formula	space group	case	theory	result
InAl2BP4	R3m	on the lattice of InAl2BAs4	LDA	lowest zone-center optical phonon frequency (negative if imaginary) 62.09 cm⁻¹
fluorite-type LuH2	Fm-3m	-3% biaxial strain in the (001) plane, other dimensions held	PBEsol	lowest zone-center optical phonon frequency (negative if imaginary) 1078 cm⁻¹
Ni<sub>7</sub>Ge<sub>2</sub>Si<sub>2</sub>	P3m1	under 2 GPa pressure	PET-OMat-S (machine-learned potential)	V/N 11.9 Å^3/atom
CoIrGe<sub>2</sub>	P2<sub>1</sub>	-	PET-OMat-S (machine-learned potential)	enthalpy of formation -0.18 eV/atom